Simulation summary

With r²SCAN+rVV10 on rescaled rev-vdW-DF2 geometries, we obtain for atomic carbon incorporated interstitially just below the Si-terminated (011) facet of IrSi (axes b < a < c, 1.3 C atoms/nm², most stable site 2.15 to 4.3 Å deep) (remark: the same calculation in rev-vdW-DF2 missed its lab check on pure metals; a whole plane shifted sideways, so it may depend on the slab's size) a ΔE_abs of C vs. gas-phase CH₄ − 2 H₂ (negative = exothermic) of 3.63 eV and an E_rel with respect to C_ads of 0.74 eV.
Calculations on subsurface interstitial O under the Al-terminated γ-TiAl(110) surface (indices of the four-atom cell, 1.5 O atoms/nm², most stable site 2.15 to 5 Å deep) with rev-vdW-DF2 (remark: this method missed its lab check on pure metals) yield an absorption energy (O referenced to gas-phase H₂O − H₂, negative = exothermic) of -1.27 eV and an E_rel with respect to O_ads of 0.78 eV.
With BEEF-vdW on rescaled rev-vdW-DF2 geometries, we obtain for subsurface B_i in Cu(111) (most stable subsurface site within 2.15 Å of the surface, 2.0 B per nm²) (remark: the same calculation in rev-vdW-DF2 missed its lab check on pure metals) an energy change on absorbing one boron atom from BH₃ gas, leaving 3/2 H₂ in the gas phase (negative if energy is released) of 0.54 eV and an E_rel with respect to B_ads of -0.73 eV.
With RPBE on rescaled rev-vdW-DF2 geometries, we obtain for subsurface O_i in Pt(111) (O areal density 2.1 nm⁻², energetically preferred site between 2.15 and 4.3 Å deep) (remark: the same calculation in rev-vdW-DF2 missed its lab check on pure metals) an absorption energy (O referenced to gas-phase H₂O − H₂, negative = exothermic) of 4.06 eV and an E_rel with respect to O_ads of 2.63 eV.
With r²SCAN+rVV10 on rescaled rev-vdW-DF2 geometries, we obtain for interstitial carbon in the subsurface region of stepped Mo(321) (C areal density 1.8 nm⁻², energetically preferred site between 2.15 and 4.3 Å deep) (remark: the same calculation in rev-vdW-DF2 missed its lab check on pure metals) a ΔE_abs of C vs. gas-phase CH₄ − 2 H₂ (negative = exothermic) of 2.52 eV and an E_rel with respect to C_ads of 1.38 eV.
With rev-vdW-DF2, we obtain for subsurface C_i beneath Co/Si-terminated CoSi₂(110) (C areal density 1.2 nm⁻², energetically preferred site between 2.15 and 4.3 Å deep) (remark: this method missed its lab check on pure metals; metastable, as a structure with a displaced host atom lies lower) a ΔE_abs of C vs. gas-phase CH₄ − 2 H₂ (negative = exothermic) of 3.72 eV and an E_rel with respect to C_ads of 1.35 eV.
With RPBE on rescaled rev-vdW-DF2 geometries, we obtain for subsurface interstitial H under the ferromagnetic Co(0001) surface (most stable subsurface site within 2.15 Å of the surface, 2.1 H per nm²) (remark: the same calculation in rev-vdW-DF2 missed its lab check on pure metals) a dissolution energy of hydrogen (reference: 0.5 H₂ gas, negative means exothermic) of 0.39 eV and an E_rel with respect to H_ads of 0.79 eV.
Calculations on subsurface interstitial N under the Ru(0001) surface (1.7 N atoms/nm², most stable site 2.15 to 4.3 Å deep) with rev-vdW-DF2 (remark: this method missed its lab check on pure metals) yield an energy change on absorbing one nitrogen atom from NH₃ gas, leaving 3/2 H₂ in the gas phase (negative if energy is released) of 2.66 eV and an E_rel with respect to N_ads of 3.04 eV.
Calculations on an interstitial O atom beneath the tetragonal MoSi₂(112) surface with Si termination (O areal density 1.2 nm⁻², energetically preferred site between 2.15 and 4.3 Å deep) with RPBE on rescaled rev-vdW-DF2 geometries (remark: the same calculation in rev-vdW-DF2 missed its lab check on pure metals) yield an absorption energy (O referenced to gas-phase H₂O − H₂, negative = exothermic) of 3.11 eV and an E_rel with respect to O_ads of 3.68 eV.
Calculations on subsurface interstitial H under the Ni-terminated δ-Ni2Si(100) surface (axes b < a < c, 1.9 H atoms/nm², most stable site up to 2.15 Å deep) with r²SCAN+rVV10 on rescaled rev-vdW-DF2 geometries (remark: the same calculation in rev-vdW-DF2 missed its lab check on pure metals; the clean slab may be magnetic) yield a dissolution energy of hydrogen (reference: 0.5 H₂ gas, negative means exothermic) of 0.50 eV.
Calculations on subsurface Cl_i in TiSi₂(111) (C54 phase, Si termination) (axes a < b < c, 1.5 Cl atoms/nm², most stable site 2.15 to 4.3 Å deep) with rev-vdW-DF2 (remark: this method missed its lab check on pure metals; the clean surface is partly reconstructed; metastable, as a structure with a displaced host atom lies over 1 eV lower) yield an energy change on inserting one Cl atom into the solid from gaseous HCl with evolution of ½ H₂ gas (negative if energy is released) of 3.77 eV and an E_rel with respect to Cl_ads of 4.81 eV.
With RPBE on rescaled rev-vdW-DF2 geometries, we obtain for subsurface H_i in Rh(111) (most stable subsurface site within 2.15 Å of the surface, 1.8 H per nm²) (remark: the same calculation in rev-vdW-DF2 missed its lab check on pure metals) a dissolution energy of hydrogen (reference: 0.5 H₂ gas, negative means exothermic) of 0.30 eV and an E_rel with respect to H_ads of 0.68 eV.
Calculations on subsurface interstitial C under the Al/Co-terminated CoAl(110) surface (1.5 C atoms/nm², most stable site 2.15 to 4.3 Å deep) with r²SCAN+rVV10 on rescaled rev-vdW-DF2 geometries (remark: the same calculation in rev-vdW-DF2 missed its lab check on pure metals; the slab may have a lower magnetic state; a whole plane shifted sideways, so it may depend on the slab's size) yield a ΔE_abs of C vs. gas-phase CH₄ − 2 H₂ (negative = exothermic) of 4.53 eV and an E_rel with respect to C_ads of 2.77 eV.
With RPBE on rescaled rev-vdW-DF2 geometries, we obtain for subsurface interstitial H under the Si-terminated NiSi2(111) surface (2.0 H atoms/nm², most stable site up to 2.58 Å deep) (remark: the same calculation in rev-vdW-DF2 missed its lab check on pure metals) a dissolution energy of hydrogen (reference: 0.5 H₂ gas, negative means exothermic) of 1.20 eV and an E_rel with respect to H_ads of 1.42 eV.
Calculations on atomic boron incorporated interstitially just below the Al-terminated (100) facet of RuAl (most stable subsurface site within 2.15 Å of the surface, 1.4 B per nm²) with RPBE on rescaled rev-vdW-DF2 geometries (remark: the same calculation in rev-vdW-DF2 missed its lab check on pure metals; metastable, as a structure with a displaced host atom lies lower) yield an energy change on absorbing one boron atom from BH₃ gas, leaving 3/2 H₂ in the gas phase (negative if energy is released) of 0.55 eV and an E_rel with respect to B_ads of -0.27 eV.
Calculations on subsurface O_i beneath Al/Sc-terminated Al₃Sc(111) (most stable subsurface site within 2.15 Å of the surface, 1.1 O per nm²) with rev-vdW-DF2 (remark: this method missed its lab check on pure metals) yield an absorption energy (O referenced to gas-phase H₂O − H₂, negative = exothermic) of -1.17 eV and an E_rel with respect to O_ads of 1.10 eV.
With rev-vdW-DF2, we obtain for subsurface H_i beneath Ni/Si-terminated NiSi(010) (axes b < a < c, 1.7 H atoms/nm², most stable site up to 2.15 Å deep) (remark: this method missed its lab check on pure metals) a dissolution energy of hydrogen (reference: 0.5 H₂ gas, negative means exothermic) of 0.75 eV and an E_rel with respect to H_ads of 1.15 eV.
Calculations on subsurface interstitial P under the Si-terminated MnP-type RhSi(011) surface (axes b < a < c, 1.3 P atoms/nm², most stable site 2.15 to 4.3 Å deep) with rev-vdW-DF2 (remark: this method missed its lab check on pure metals; a whole plane shifted sideways, so it may depend on the slab's size; metastable, as a structure with a displaced host atom lies lower) yield an energy change on absorbing one phosphorus atom from PH₃ gas, leaving 3/2 H₂ in the gas phase (negative if energy is released) of 2.06 eV and an E_rel with respect to P_ads of 3.00 eV.
With r²SCAN+rVV10 on rescaled rev-vdW-DF2 geometries, we obtain for subsurface C_i in Ir(111) (C areal density 1.7 nm⁻², energetically preferred site between 2.15 and 4.3 Å deep) (remark: the same calculation in rev-vdW-DF2 missed its lab check on pure metals) a ΔE_abs of C vs. gas-phase CH₄ − 2 H₂ (negative = exothermic) of 3.85 eV and an E_rel with respect to C_ads of 2.25 eV.
Calculations on atomic nitrogen incorporated interstitially just below the Si-terminated (021) facet of ZrSi₂ (axes c < a < b, 1.6 N atoms/nm², most stable site up to 2.58 Å deep) with rev-vdW-DF2 (remark: this method missed its lab check on pure metals; a host atom moved far off its site) yield an energy change on absorbing one nitrogen atom from NH₃ gas, leaving 3/2 H₂ in the gas phase (negative if energy is released) of 0.78 eV and an E_rel with respect to N_ads of 1.09 eV.
Calculations on subsurface interstitial F under the Al/Ir-terminated IrAl(110) surface (2.0 F atoms/nm², most stable site up to 2.15 Å deep) with BEEF-vdW on rescaled rev-vdW-DF2 geometries (remark: the same calculation in rev-vdW-DF2 missed its lab check on pure metals; a whole plane shifted sideways, so it may depend on the slab's size) yield an energy change on inserting one F atom into the solid from gaseous HF with evolution of ½ H₂ gas (negative if energy is released) of 3.91 eV.
With r²SCAN+rVV10 on rescaled rev-vdW-DF2 geometries, we obtain for subsurface interstitial Cl under the Al/Ni-terminated NiAl(110) surface (1.4 Cl atoms/nm², most stable site 2.15 to 4.3 Å deep) (remark: the same calculation in rev-vdW-DF2 missed its lab check on pure metals) an energy change on inserting one Cl atom into the solid from gaseous HCl with evolution of ½ H₂ gas (negative if energy is released) of 6.27 eV and an E_rel with respect to Cl_ads of 7.41 eV.
With RPBE on rescaled rev-vdW-DF2 geometries, we obtain for atomic oxygen incorporated interstitially just below the Si-terminated (101̄2) facet of TaSi₂ (O areal density 1.0 nm⁻², energetically preferred site between 2.15 and 4.3 Å deep) (remark: the same calculation in rev-vdW-DF2 missed its lab check on pure metals) an absorption energy (O referenced to gas-phase H₂O − H₂, negative = exothermic) of 2.11 eV and an E_rel with respect to O_ads of 3.20 eV.
With rev-vdW-DF2, we obtain for subsurface interstitial O under the Ru/Si-terminated CsCl-type RuSi(110) surface (most stable subsurface site within 2.15 Å of the surface, 1.4 O per nm²) (remark: this method missed its lab check on pure metals) an absorption energy (O referenced to gas-phase H₂O − H₂, negative = exothermic) of 2.95 eV and an E_rel with respect to O_ads of 3.18 eV.
Calculations on subsurface H_i in Pd(111) (most stable subsurface site within 2.15 Å of the surface, 1.7 H per nm²) with BEEF-vdW on rescaled rev-vdW-DF2 geometries (remark: the same calculation in rev-vdW-DF2 missed its lab check on pure metals) yield a dissolution energy of hydrogen (reference: 0.5 H₂ gas, negative means exothermic) of -0.01 eV and an E_rel with respect to H_ads of 0.33 eV.
With BEEF-vdW on rescaled rev-vdW-DF2 geometries, we obtain for atomic oxygen incorporated interstitially just below the Al-terminated (110) facet of Al₃Ta (O areal density 1.4 nm⁻², energetically preferred site between 2.15 and 4.3 Å deep) (remark: the same calculation in rev-vdW-DF2 missed its lab check on pure metals) an absorption energy (O referenced to gas-phase H₂O − H₂, negative = exothermic) of 0.81 eV and an E_rel with respect to O_ads of 2.34 eV.
With BEEF-vdW on rescaled rev-vdW-DF2 geometries, we obtain for subsurface H_i beneath Al/Rh-terminated RhAl(110) (most stable subsurface site within 2.15 Å of the surface, 1.3 H per nm²) (remark: the same calculation in rev-vdW-DF2 missed its lab check on pure metals) a dissolution energy of hydrogen (reference: 0.5 H₂ gas, negative means exothermic) of 0.95 eV and an E_rel with respect to H_ads of 1.20 eV.
Calculations on atomic carbon incorporated interstitially just below the Si-terminated (101̄2) facet of NbSi₂ (most stable subsurface site within 2.15 Å of the surface, 1.0 C per nm²) with r²SCAN+rVV10 on rescaled rev-vdW-DF2 geometries (remark: the same calculation in rev-vdW-DF2 missed its lab check on pure metals; a host atom moved far off its site) yield a ΔE_abs of C vs. gas-phase CH₄ − 2 H₂ (negative = exothermic) of 2.57 eV and an E_rel with respect to C_ads of 0.60 eV.
With rev-vdW-DF2, we obtain for subsurface interstitial Si under the Ta(110) surface (1.6 Si atoms/nm², most stable site 2.15 to 4.3 Å deep) (remark: this method missed its lab check on pure metals; metastable, as a structure with a displaced host atom lies over 1 eV lower) an absorption energy (Si taken from solid Si, negative if exothermic) of 2.48 eV and an E_rel with respect to Si_ads of 3.09 eV.
Calculations on subsurface interstitial F under the W(110) surface (1.8 F atoms/nm², most stable site 2.15 to 4.3 Å deep) with r²SCAN+rVV10 on rescaled rev-vdW-DF2 geometries (remark: the same calculation in rev-vdW-DF2 missed its lab check on pure metals) yield an energy change on inserting one F atom into the solid from gaseous HF with evolution of ½ H₂ gas (negative if energy is released) of 5.31 eV and an E_rel with respect to F_ads of 6.61 eV.
With rev-vdW-DF2, we obtain for subsurface B_i in Al(111) (B areal density 2.0 nm⁻², energetically preferred site between 2.15 and 4.3 Å deep) (remark: this method missed its lab check on pure metals) an energy change on absorbing one boron atom from BH₃ gas, leaving 3/2 H₂ in the gas phase (negative if energy is released) of 0.01 eV.